Computed values

Within PET-OMat-S (machine-learned potential), TiTaNi2Al4 (space group Pmm2) is found to have a lowest zone-center optical phonon frequency (negative if imaginary) of 90.39 cm^-1.
Lu3Zr2N4 (space group P-3m1) was studied in DFT-HSE06, where its calculated E_gap equals 0.00 eV.
Within DFT-PBEsol, K5PS (space group P4/mmm) is found to have an enthalpy of formation of -0.55 eV/atom.
Sn2SiGe3 (space group Cm) was studied in r2SCAN-L, where its electronic density of states near the Fermi level (within about 0.2 eV) equals 0.011 states/eV per atom.
BaNiZnAs2 (space group I-4m2) was studied in DFT-HSE06, where its electronic density of states near the Fermi level (within about 0.2 eV) equals 0.494 states/eV per atom.
Within DFT-PBEsol, SrSnSe2 (space group R-3m) (remark: doubtful) is found to have a static dielectric constant ε0 of 33.2.
Within PET-OMAD-S (machine-learned potential), MgYRh4 (space group F-43m) is found to have a lowest zone-center optical phonon frequency (negative if imaginary) of 48.45 cm^-1.
fluorite-type SrCl2 (uniaxial [110] strain of -0.8%) was studied in rev-vdW-DF2 (remark: without LO-TO splitting), where its top zone-centre optical mode equals 187 cm^-1.
Within DFT (LDA), NbPt (space group P4/mmm) (remark: without LO-TO splitting) is found to have a top zone-centre optical mode of 197 cm^-1.
La2Zn2PSbO2 (space group P4mm) was studied in GAM, where its volume per atom equals 20.7 Å³ per atom.
Within rev-vdW-DF2, HfSnGe2O8 (space group Cm) is found to have an electron band mass of 0.36 m₀.
Within DFT-HSE06, MoAlB4 (space group P6/mmm) (remark: without LO-TO splitting) is found to have a top zone-centre optical mode of 889 cm^-1.
Within DFT-PBEsol, alpha-NaFeO2-type SrHfN2 (space group R-3m) (-2% biaxial strain in the (0001) plane) is found to have a volume per atom of 13.6 Å³ per atom.
ScAgCuIn (space group F-43m) (+2% equibiaxial strain in (001)) was studied in PET-OMat-S (machine-learned potential) (remark: without LO-TO splitting), where its top zone-centre optical mode equals 203 cm^-1.
Within r2SCAN+D3(BJ), AsSeCl (space group P3m1) (+3% biaxial strain in the (0001) plane, other dimensions held) is found to have a strain energy per atom of 14.71 meV per atom and an average in-plane stress (tensile positive) of 3.070 GPa.
wurtzite-stannite Cu2ZnSiS4 (+0.75% equibiaxial strain in (001)) was studied in DFT-r2SCAN, where its strain energy per atom equals 1.073 meV per atom and its average in-plane stress (tensile positive) equals 1.268 GPa.
Within vdW-DF-cx, ordered Cd0.25Hg0.25Zn0.5S (space group P-42m) (remark: doubtful: the differences between the cells may be largely numerical noise or rounding; without LO-TO splitting) is found to have a top zone-centre optical mode of 304 cm^-1.
Ti2AlN (space group P63/mmc) (-1% biaxial strain in the (0001) plane) was studied in CHGNet 0.3.0 (machine-learned potential), where its lowest zone-center optical phonon frequency (negative if imaginary) equals 42.64 cm^-1.
CaMgZn2Cd (space group I-4m2) was studied in rVV10, where its enthalpy of formation equals -0.23 eV/atom.
OsPdP (space group F-43m) (on the lattice of OsPdAs) was studied in DFT-PBEsol, where its lowest zone-center optical phonon frequency (negative if imaginary) equals 176.1 cm^-1.
ordered CuGa0.5Al0.5S2 (space group I-4) was studied in DFT-HSE06, where its largest normal-mode wavenumber at the simulation cell's Brillouin-zone center equals 437.7 cm^-1.
Within PET-MAD-S 1.6+D3(BJ) (machine-learned potential), Mg2V2O7 (space group C2/m) (remark: without LO-TO splitting) is found to have a top zone-centre optical mode of 902 cm^-1.
Within DFT-r2SCAN, Rh7In (space group Fm-3m) is found to have a lowest zone-center optical phonon frequency (negative if imaginary) of 98.56 cm^-1.
Within DFT-PBEsol, BaFe2C2 (space group I4/mmm) (-3% equibiaxial strain in (001)) is found to have an electronic density of states near the Fermi level (within about 0.2 eV) of 0.875 states/eV per atom, a strain energy per atom of 26.45 meV per atom and an average in-plane stress (tensile positive) of -9.986 GPa.
Within DFT-HSE06, CsI2 (space group C2/m) (remark: without LO-TO splitting) is found to have a top zone-centre optical mode of 170 cm^-1.
HfTe2 (space group P63mc) (+2% equibiaxial strain in (0001)) was studied in r2SCAN+rVV10 (remark: without LO-TO splitting), where its top zone-centre optical mode equals 181 cm^-1.
Within HSEsol, L21 MnFe2Ga (remark: not the ground state) is found to have a calculated E_gap of 0.00 eV.
Br4ICl3 (space group Imm2) was studied in rVV10, where its enthalpy of formation equals -0.40 eV/atom.
Co4Pt2Ni2Al3Si (space group Fmm2) was studied in DFT-PBEsol, where its enthalpy of formation equals -0.12 eV/atom.
Within PET-OMat-S (machine-learned potential), V3AuCu (space group I4mm) is found to have an enthalpy of formation of -0.05 eV/atom.
Within PET-OMat-S (machine-learned potential), LuInGa2N4 (space group P3m1) is found to have a VRH shear modulus G of 57.28 GPa, a VRH-averaged elastic modulus E of 149.9 GPa, a C11 of 219.4 GPa, a C12 of 83.89 GPa, a C13 of 80.57 GPa and a C33 of 247.8 GPa.
TiIr2Ga (space group I4/mmm) was studied in MS0, where its electronic density of states near the Fermi level (within about 0.2 eV) equals 0.236 states/eV per atom and its ⟨vF⟩ equals 7.711 10⁵ m/s.